Computed values

Formula  Space group  Theory  Remark  Result
Na2SrGeSb2(PO4)6  C2/m  r2SCAN meta-GGA  -  formation energy -2.27 eV/atom
Ba3HfO5  I4/mcm  r2SCAN+U ΔSCF, scaled to measurement  in a strongly distorted host  estimated energy of Ce³⁺'s lowest 4f-5d absorption 2.99 eV
Ni₃GeSi₅  #164  r2SCAN meta-GGA  -  bulk modulus 153 GPa
Sc₄Hf₃O₁₂  #2  HSE06 hybrid DFT  -  theoretical band gap 5.37 eV
ordered Mg₀.₇Zn₀.₃O  #47  r2SCAN meta-GGA  -  density 4.64 g/cm³; energy above competing phases 31 meV/atom; cohesive energy 4.78 eV/atom
Y₃AgO₆  #2  r2SCAN meta-GGA  -  volume 13.5 Å³/atom
Cs₂ZnHf₅N₈  #10  r2SCAN meta-GGA  -  shear modulus 79 GPa; Young's modulus 203 GPa
Sc₂MgC  #156  DFT (PBEsol)  -  volume 18.9 Å³/atom
CsHf8Cu4Si8P4Se4Br  Cmmm  r2SCAN+rVV10  -  net magnetic moment 0.00 μB/atom
Cs₃LiAg₂TeS₂  #11  HSE06+D3  -  volume 27.6 Å³/atom
Ba₄Sb₆O₁₉  #197  HSE06 hybrid DFT  -  theoretical least direct gap 2.78 eV
Be₂GeSiP₄  #82  r2SCAN+rVV10  -  net magnetic moment 0.00 μB/atom
Ti₃Cd₂B₄  #164  r2SCAN+rVV10  -  formation energy -0.77 eV/atom
Ta₃₆TlSi₁₇C₁₈  #187  r2SCAN meta-GGA  -  net magnetic moment 0.00 μB/atom
Li₂ThI₆  #150  r2SCAN+rVV10  -  density 5.03 g/cm³; energy above competing phases 24 meV/atom; cohesive energy 3.40 eV/atom
Fe₃Cd₂B (110)  #213  r2SCAN meta-GGA  -  work function 4.33 eV